{"compound": "HfZrTiS2Se4", "space_group": "P-1", "method": "DFT-r2SCAN", "remark": "doubtful: it includes the strain energy of another functional's geometry", "formation energy from the elements [eV/atom]": -1.55}
{"compound": "ReMn3O6 (010)", "space_group": "P2_1/c", "system": "10.5 Å film", "method": "TASK", "remark": "not the ground state; doubtful", "ionization energy [eV]": 4.78}
{"compound": "TaZrN3 (100)", "space_group": "Pnma", "system": "5.7 Å film", "method": "DFT (LDA)", "ionization energy [eV]": 5.71}
{"compound": "A15 Mo3Ge", "system": "tungsten substituting for molybdenum, 4.17% W", "method": "HISS", "electronic density of states near the Fermi level (within about 0.4 eV) [states/eV per atom]": 0.373}
{"compound": "C15 Cr2Nb", "space_group": "Fd-3m", "system": "gallium substituting for chromium, 1 in 16", "method": "DFT-r2SCAN", "substitution energy [eV]": -1.06}
{"compound": "Al2Ru (100)", "space_group": "Fddd", "system": "5.9 Å film", "method": "DFT (LDA)", "remark": "doubtful: it includes the strain energy of another functional's geometry", "E_surf [J/m²]": 2.61}
{"compound": "Ru4Ca3BaO12", "space_group": "Pm", "method": "DFT-PBEsol", "ρ [g/cm³]": 6.111, "mean nearest-neighbour (NN) spacing [Å]": 2.059, "unit-cell edge length a [Å]": 5.430, "b [Å]": 7.734, "c [Å]": 5.524, "angle β between the conventional lattice vectors a and c [degrees]": 90.24}
{"compound": "AuZr8", "space_group": "I4/mmm", "method": "BEEF-vdW", "electronic density of states near the Fermi level (within about 0.2 eV) [states/eV per atom]": 1.355}
{"compound": "Nb7Ti", "space_group": "I4/mmm", "system": "tantalum substituting for niobium (site 2 of 3), 1 in 28", "method": "optPBE-vdW", "electronic density of states near the Fermi level (within about 0.4 eV) [states/eV per atom]": 1.536}
{"compound": "BiLaRb2S4", "space_group": "P2/m", "system": "neutral sulfur vacancy (next to 2 Bi and 1 La), 32-atom cell, from the pure elements", "method": "DFT-HSE06", "E_form [eV]": 2.82}
{"compound": "AgAu3Sc2", "system": "(110) thin film, about 12 Å thick, with Zn for the outermost Ag", "method": "DFT-PBEsol", "workfunction [eV]": 4.29}
{"compound": "CoTa5 (100)", "space_group": "C2/m", "system": "9.6 Å film", "method": "DFT-r2SCAN", "remark": "doubtful", "workfunction [eV]": 4.12}
{"compound": "Al5FeMn4", "space_group": "P4/mmm", "method": "DFT-HSE06", "remark": "doubtful: it includes the strain energy of another functional's geometry", "formation energy from the elements [eV/atom]": 0.05}
{"compound": "Si11C", "space_group": "P3m1", "system": "germanium substituting for carbon, 1 in 4", "method": "BEEF-vdW", "remark": "doubtful: it includes the strain energy of another functional's geometry", "substitution energy [eV]": -2.49}
{"compound": "Ag5Al2", "space_group": "P-1", "system": "Ga substituting for Al, 1 in 8", "method": "DFT-PBEsol", "electronic density of states near the Fermi level (within about 0.4 eV) [states/eV per atom]": 0.276}
{"compound": "HfSeHBr", "space_group": "R3m", "system": "isolated sheet, 2 layers", "method": "MACE-MPA-0+D3(BJ) (machine-learned potential)", "cleaving energy [J/m²]": 0.39}
{"compound": "NbTi2Ge6", "space_group": "C222", "method": "DFT-r2SCAN", "electronic density of states near the Fermi level (within about 0.2 eV) [states/eV per atom]": 0.330}
{"compound": "cubic double perovskite ReCaBa2O6", "system": "lanthanum substituting for barium, 1 in 8", "method": "r2SCAN+SOC", "substitution energy [eV]": -0.30}
{"compound": "MnCs2Cl6", "space_group": "Fm-3m", "system": "neutral cesium vacancy, 36-atom cell", "method": "DFT-r2SCAN", "avg. 1NN radial relaxation around the defect (+ outward, − inward) [Å]": 0.024, "largest atomic shift in the host crystal [Å]": 0.036}
{"compound": "WTi3 (001)", "space_group": "Cmcm", "system": "8.8 Å film", "method": "HSE12s", "calculated band-gap energy [eV]": 0.00}
{"compound": "Cd4SeS3", "space_group": "Amm2", "method": "Stillinger-Weber (force field)", "G_VRH [GPa]": 28.86, "VRH Young's modulus [GPa]": 74.18, "ΔE_mix vs. P42/mnm CdSe and P42/mnm CdS [meV atom⁻¹]": 3.414, "Voigt-Reuss-Hill Poisson ratio ν_VRH": 0.285, "longitudinal acoustic velocity (polycrystalline average) [km/s]": 4.547, "polycrystalline transverse sound velocity [km/s]": 2.493}
{"compound": "barium magnesium tantalate", "space_group": "P-3m1", "system": "molybdenum substituting for tantalum, 1 in 6", "method": "DFT-PBEsol", "remark": "doubtful: differences from other cells or methods may come from unequal k-meshes, smearings or other settings", "max. atomic spin moment ms [μ_B]": 0.477}
{"compound": "RbK5As2", "space_group": "P3m1", "method": "DFT-r2SCAN", "remark": "doubtful", "hole conductivity effective mass (directional harmonic mean) [m_e]": 1.667}
{"compound": "cadmium tin arsenide", "space_group": "P-4m2", "system": "silicon substituting for arsenic, 1 in 16", "method": "vdW-DF2", "calculated energy of the lowest unoccupied state relative to the highest occupied state [eV]": 0.000}